Simulation summary

| formula | symmetry | system | method | remark | result |
|---|---|---|---|---|---|
| one Zn atom on free-standing monolayer GaSe with one Se vacancy in the upper face | - | - | RPBE on r²SCAN+rVV10 geometries | not checked against measurements; a lower state that displaces an atom of the sheet isn't counted | Eb for penetration through the sheet, from the most stable site 0.97 eV |
| alpha-cristobalite SiO₂ (101) surface carrying 4.9 × 10¹⁴ single silanols/cm² | - | band of the symmetric Al-C stretch of CH3 bonded to Al (mixed with the rock of CH3 bonded to Al; the higher in wavenumber of 2 such; one mode per cell) at the reacting site after the step O-SiMe3* + Al2Me6 → O-Al2Me5* + SiMe4 (earlier: SiMe3(NMe2) binds at O-H and loses NMe2 as HNMe2), 1.6 nm² per periodic cell | rev-vdW-DF2 | not checked against measurements; the product may have lower forms | per-cell infrared absorption intensity for light polarized normal to the surface 2.2 km/mol |
| HfZrO4 | P-1 | Be on Hf's site, an ordered alloy | r2SCAN | this charge state isn't settled | r_min(Be–O), charge state q = +2 1.66 Å; off-center distance of the Be dopant, charge state +2 0.91 Å; r_min(Be–O), charge state q = +1 1.60 Å; off-center distance of the Be dopant, charge state +1 0.94 Å; r_min(Be–O), charge state q = -1 1.53 Å; off-center distance of the Be dopant, charge state -1 1.09 Å |
| near-surface P out-diffusion in Ir(111) | - | 1.7 P/nm², subsurface (2.15–4.3 Å) → surface, most stable sites | RPBE on rescaled rev-vdW-DF2 geometries | not checked against measurements; a host atom moved far off its site; a lower minimum on the inner side makes the barrier from there higher; the saddle leads to a state with a displaced host atom; not the effective barrier, as the route passes a lower minimum that would trap the atom | energy of the saddle point relative to the starting site, without zero-point energy 0.25 eV |